Formula, Case, Theory, Remark, Result
Ga vacancy near the interface of Al2O3 on GaN(0001), "0.8-Å depth in GaN relative to interface 1, (0001) (Ga-polar) GaN face adjoining Al2O3, bonded to 3 N plus 1 O atoms", TASK, one site in one model; a metastable level in HSE06; the defect moves or rebonds away from this site; includes a wider rearrangement of the stack; not converged with the cell's size; the same calculation in HSE06 missed its lab check, defect transition level (+2/+1) above E_V of GaN 1.36 eV; defect transition level (+2/-1) above E_V of GaN 1.13 eV
oxygen vacancy (V_O) in the vicinity of the SiO2/GaN(1-100) interface, "within a-SiO2, 5.4 Å beyond interface 2, first shell of 2 Si", HSE06, one site in one model; a metastable level; this method missed its lab check, "defect transition level (+2/+1) above E_V of GaN 1.11 eV; E_c − E(+2/+1), GaN 2.10 eV; +2/+1 trap level above the valence band edge of amorphous SiO2 2.21 eV; trap depth below the conduction band of amorphous SiO2, +2/+1 transition 5.26 eV; defect transition level (+1/0) above E_V of GaN 0.26 eV; E_c − E(+1/0), GaN 2.95 eV"